Calculations on Hg3AsS4Br (P63mc) with MS2 yield a lattice constant a of 7.448 Å and a lattice constant c of 9.733 Å. When it is measured, a = 7.43, c = 9.364 Å (hexagonal).